Calculated properties

Task: estimate the r2SCAN result for ScMn2 (space group Cmcm, No. 63).
Answer: plasma frequency 2.14 eV, rms Fermi velocity 1.96 ×10⁵ m/s, resistivity times mean free path 22.4 ×10⁻¹⁶ Ω m², lowest plasma frequency 1.69 eV, highest plasma frequency 2.82 eV and resistivity times mean free path along best axis 13.0 ×10⁻¹⁶ Ω m²